First-principles data

compound	system	functional	remark	¹⁷O quadrupolar coupling constant C_Q [MHz]
InGaZnO4 (amorphous, low density, 5.24 g/cm³)	O atom (bonded to 1 In and 3 Zn; 3.66 Å from the defect) at an O vacancy holding one H (charge -1; as H on metal; the missing O was bonded to 1 In, 1 Ga and 1 Zn; nearest metals Zn at 1.5 Å, Ga at 1.9 Å, In at 2.2 Å, Zn at 2.7 Å and In at 3.1 Å)	HSE06 on r²SCAN geometries	such values missed their lab check; a learned potential made the glass; metals trap two of the electrons, and in HSE06 such forms are almost never as stable as charge +1	2.66